Calculated properties

Within r2SCAN+rVV10, Br6Na2Pd (P2_1/c) is found to have an average Bader charge of Na of 0.89 e, an average Bader charge of Pd of 0.71 e and an average Bader charge of Br of -0.41 e.
Within r2SCAN+U+rVV10, Cl4MgMn (R-3m) is found to have an average Bader charge of Mg of 1.74 e, an average Bader charge of Mn of 1.45 e and an average Bader charge of Cl of -0.80 e.
Within r2SCAN+rVV10, BiHgPSr2 (P2_1/m) is found to have an average Bader charge of Sr of 1.44 e, an average Bader charge of Hg of -0.40 e, an average Bader charge of Bi of -0.98 e and an average Bader charge of P of -1.50 e.
Bi2CaO6Pd (R3) was studied in r²SCAN, where its average Bader charge of Ca equals 1.57 e, its average Bader charge of Bi equals 1.90 e, its average Bader charge of Pd equals 1.50 e and its average Bader charge of O equals -1.14 e.
CuGa2Pd4Sc (P4/mmm) was studied in r²SCAN, where its average Bader charge of Sc equals 1.63 e, its average Bader charge of Pd equals -0.66 e, its average Bader charge of Cu equals 0.22 e and its average Bader charge of Ga equals 0.39 e.
ordered Cs0.2K0.8Br (Immm) was studied in r2SCAN+rVV10, where its average Bader charge of Cs equals 0.81 e, its average Bader charge of K equals 0.84 e and its average Bader charge of Br equals -0.84 e.
CaInMg2 (Pmmn) was studied in r²SCAN, where its average Bader charge of Ca equals 1.33 e, its average Bader charge of Mg equals 0.90 e and its average Bader charge of In equals -3.13 e.
MoP3O9 (Cc) was studied in r2SCAN+U, where its average Bader charge of Mo equals 2.18 e, its average Bader charge of P equals 3.91 e and its average Bader charge of O equals -1.54 e.